Simulation summary

compound & symmetry & system & method & calculated band-gap energy [eV] \\
\hline
Al$_2$LaO$_6$Sc & P-3m1, #164 & +1% uniaxial strain along [11-20] & HSE06 hybrid DFT & 5.05 \\
Pt$_4$Ru$_5$ & I4/mmm, #139 & - & rev-vdW-DF2 & 0.00 \\